| Formula | Case | Method | Remark | Result |
|---|---|---|---|---|
| cubic diamond (carbon) | Mg interstitial (Mg_i), charge-neutral | r2SCAN + T-matrix and Boltzmann transport | this method missed its lab check; rough, as it's largely extrapolated to long waves | phonon thermal conductivity at 300 K and a defect density of 1 × 10²¹ cm⁻³ 165 W/mK |
| Cl2 on hydroxylated α-quartz SiO2(0001) with 9.7 geminal (Q2) silanols per nm² | adsorbed without dissociation, 0.70/nm² | RPBE-D3//r2SCAN+rVV10 | the same calculation in r2SCAN+rVV10 missed its lab check | E_ads (negative for stable adsorption) -0.20 eV |